Nb₄W₅Ta [No. 123]; rSCAN; density of states within about 0.2 eV of the Fermi level 0.665 states/eV per atom